First-principles data

In2PAs [P-4m2], neutral In-on-P antisite, 32-atom cell, from the pure elements / revPBE+D3(BJ) (remark: doubtful: it includes the strain energy of another functional's geometry) / ΔE_f 2.3 eV
PdNiGe₂ [P2₁/m, monoclinic] / DFT-PBE / DOS near E_F (about ±0.2 eV) 0.369 states/eV per atom
RuO2 [P42/mnm] / SevenNet-l3i5 (machine-learned potential) / heat of formation -1.0 eV atom⁻¹; vs observed: formation enthalpy -305 kJ/mol, or -1.054 eV/atom (tetragonal, 298 K)
Si2N2O [Cmc21], (110) surface, 4.7 Å film / DFT-PBEsol / avg. NN distance r_NN 1.636 Å / film thickness (nucleus to nucleus) 3.083 Å / shortest nearest-neighbor distance 1.606 Å
anti-CdI2-type dititanium monoxide, W at the Ti position, x_W = 25% / DFT-PBE / c 5.028 Å / average bond length at the dopant site (3 nearest neighbors) 2.367 Å / relative change in volume per atom 1.615 %
Nb₂S₅ [C2, monoclinic], (100)-oriented surface, film thickness 7.8 Å / HSE06+D3(BJ) / calculated minimum direct band gap 1.842 eV
NaAuO2 [C2/m], (100) surface, 8.9 Å film / PBE+D4 / calculated energy band gap 0.9 eV
CsTlF₃ [Fm3̄m, cubic] / HSE06@PBE / calculated energy band gap 3.3 eV
Ti3IrSi4 [Pm] / DFT-PBEsol (remark: doubtful: the average over energy may be far from the value at the Fermi level itself, and can even change the other way) / DOS near E_F (about ±0.4 eV) 0.564 states/eV per atom
tungsten(VI) sulfide [P4/ncc, tetragonal], neutral W monovacancy, cell size N_atoms = 32 / DFT-PBE / average nearest-neighbor outward relaxation at the defect site -0.512 Å / maximum change in position of a host atom 2.733 Å
potassium ozonide [I4/mcm, tetragonal], Rb at the K position (site 2 of 2), 1 out of 8 / DFT-PBE / unit-cell edge length a 8.886 Å / c 7.231 Å / average bond length at the dopant site (8 nearest neighbors) 3.003 Å / relative change in volume per atom 2.209 %
LaNbO4 [I41/a] / DFT-PBEsol / unit-cell edge length a 5.368 Å / c 11.49 Å
Hf₂SnSiO₈ [Pm, monoclinic] / MACE-MPA-0+D3(BJ) (machine-learned potential) / V/N 11 Å3/atom
ScInN2 [P4/mmm] / DFT (LDA) / C13 135.2 GPa / C33 336.9 GPa / C44 132.8 GPa / isotropic Poisson ratio (VRH) 0.246 / polycrystalline longitudinal sound velocity 7.527 km s⁻¹ / polycrystalline shear wave velocity 4.367 km s⁻¹
SnPt₂S₆, As at the S position (next to 1 Pt and 2 Sn) in a sheet, 1 out of 18 / DFT-r2SCAN (remark: doubtful) / total magnetic moment per cell 1 μ_B / highest spin moment of any atom 0.257 μ_B
MnFeCl₄ [C2/m, monoclinic] / rVV10 / Fermi-level density of states 0.837 states/eV per atom / degree of spin polarisation around E_F -100 % / highest spin moment of any atom 4.344 μ_B
W₃MoS₈ [Pmm2, orthorhombic], As at the S position (site 1 of 4), 1 out of 16 / PBE+D3(BJ) / substitutional energy 2.1 eV
CdZnSe2 [R3m], neutral Se vacancy (next to 1 Cd and 3 Zn), under +2% of biaxial strain in the (0001) plane ({111} on the underlying cubic axes), 28-atom cell, from the pure elements / PET-OMat-S (machine-learned potential) / ΔE_f 2.9 eV
PbSn₂SSe₂ [P3m1, trigonal], Bi at the Sn position (next to 3 S and 3 Se), x_Bi = 25% / DFT-r2SCAN / unit-cell edge length a 4.228 Å / c 10.64 Å / average bond length at the dopant site (6 nearest neighbors) 2.946 Å / relative change in volume per atom 1.475 %
HfMoC [P3m1, trigonal], Mn at the Hf position, 1 out of 9 / RPBE (remark: doubtful: it includes the strain energy of another functional's geometry) / substitutional energy 1.5 eV
stranskiite (CuZn₂As₂O₈), (001)-oriented surface, film thickness 12.6 Å / PBE+D3(BJ) / net spin moment 0.1 Bohr magnetons per atom
PbSn₄Se₅ [I4/mmm, tetragonal], (110)-oriented surface, film thickness 6.0 Å / HSE03 / calculated energy band gap 1.1 eV
Ca₂ZrTiO₆ [I4/m, tetragonal] / DFT (LDA) / calculated energy band gap 2.9 eV
Co [Fm-3m], (111) surface, 10.0 Å film / WC / Fermi-level density of states 1.385 states/eV per atom / degree of spin polarisation around E_F -77.49 % / highest spin moment of any atom 1.773 μ_B